{"formula": "ScTiCo2", "sg": "Fm-3m", "case": "(110)-oriented surface, t_film = 4.3 Å", "xc": "DFT-PBEsol", "mean nearest-neighbour (NN) spacing [angstrom]": 2.372, "slab thickness between the outermost nuclei [angstrom]": 2.711, "minimum atomic pair distance r_min [angstrom]": 2.319}